Q: What does r2SCAN+rVV10 give for a surface Al atom (bonded to 6 Ni and 3 Al, and to Cl of the adsorbate; 0.1 Å above the adsorbate-free surface's top heavy atom; one of 4 alike) beside intact adsorbed TiCl4 on bare NiAl (110) substrate (coverage 1.08 per nm²)?
A: The shortest bond length Al-Ni is 2.47 Å, the longest bond length Al-Ni is 2.63 Å, the shortest bond length Al-Al is 2.87 Å, the longest bond length Al-Al is 3.01 Å and the bond length Al-Cl (to the adsorbate) is 2.44 Å.